First-principles data

| Crystal | Space group | Theory | Result |
|---|---|---|---|
| BeOHF | R3 | HSE | computed least direct gap 8.24 eV |
| Sr2PtZnGe2 (strontium platinum zinc germanide) | Pmmn | r2SCAN+rVV10 | net magnetic moment 0.09 μB per atom |